Simulation summary

formula, system, theory, remark, shortest C–Rh interatomic distance [angstrom], Q_Bader of solute C [e], normal expansion relative to the clean grain boundary [angstrom]
C in fcc Rh (at the Σ3 (111)[1-10] coherent twin STGB), "interstitial solute, N/A = 1.33 nm⁻²", r²SCAN, the solute's site lies off the boundary plane, 2.00, -0.59, 0.06